First-principles data

Mn3Al [Fm-3m]; r²SCAN; shear modulus: 43 GPa; Young's modulus: 112 GPa